Simulation summary

one-shot HSE06 on r2SCAN+rVV10 orbitals and geometries gives a free-standing (011) film of 8 cation layers cut from monoclinic (P21/c) ZrO2 (with 1 H2O taken up on each face per 38 Å² cell) (remark: not checked against measurements; sensitive to the arrangement of H; the k-mesh can miss a band edge) a bulk-referenced electron affinity (average of the two surfaces) of 1.58 eV.